Computed values

## β-Si3N4(0001) slab capped with 6.0 NH2/nm² and 6.0 NH/nm², etch step (*N)2(*NH)Si(OH) + H2O(g) + H2O(g) → (*N)(*NH)Si(OH)2 + *NH + H2O(g) (H2O breaking the Si-N back bond (to *N), with a second H2O as the proton's relay), 1.50 nm² supercell
r2SCAN+rVV10 results
length of the new Si-O bond in the product: 1.63 Å
length of the new N-H bond in the product: 1.01 Å